Calculated properties

| Compound | Case | Method | Remark | Result |
|---|---|---|---|---|
| the reaction RhCp(CO)* → Rh(Cp)* + CO* on Rh(211) | - | harmonic transition-state theory on optB88-vdW//rev-vdW-DF2 | the same calculation in rev-vdW-DF2 missed its lab check on barriers | log10 of the forward rate constant in s⁻¹ (200 °C) 9.3; log10 of the forward rate constant in s⁻¹ (300 °C) 9.9; log10 of the forward rate constant in s⁻¹ (400 °C) 10.4; log10 of the backward rate constant in s⁻¹ (300 °C, per site at unit coverages) 8.3 |
| reaction MoCp(CO)* → Mo(Cp)* + CO* on Mo(110) | - | harmonic transition-state theory on RPBE//rev-vdW-DF2 | close to its periodic image, so may depend on the cell's size | log10 of the forward rate constant in s⁻¹ (200 °C) 9.1; log10 of the forward rate constant in s⁻¹ (300 °C) 10.1; log10 of the forward rate constant in s⁻¹ (400 °C) 10.7 |
| the reaction Ru(tmm)(CO)3* → Ru(CO)3* + tmm* on Ru(0001) precovered with 7.5 H per nm² | 1.59 nm² cell, tmm: trimethylenemethane | harmonic transition-state theory on r2SCAN+rVV10//rev-vdW-DF2 | the same calculation in rev-vdW-DF2 missed its lab check on clean surfaces' barriers; an adsorbed state may be short-lived; DFT didn't follow the whole path; may be too fast, as any rise to the separated fragments isn't counted | log10 of the forward rate constant in s⁻¹ (200 °C) 8.2; log10 of the forward rate constant in s⁻¹ (300 °C) 8.9; log10 of the forward rate constant in s⁻¹ (400 °C) 9.5 |
| the reaction CH2CHCH2* + O* → CH2CCH2* + OH* on Ir(111) | - | harmonic transition-state theory on rev-vdW-DF2 | this method missed its lab check on barriers | log10 of the forward rate constant in s⁻¹ (200 °C, per site at unit coverages) -0.7; log10 of the forward rate constant in s⁻¹ (300 °C, per site at unit coverages) 1.6; log10 of the forward rate constant in s⁻¹ (400 °C, per site at unit coverages) 3.3; log10 of the backward rate constant in s⁻¹ (300 °C, per site at unit coverages) 3.4 |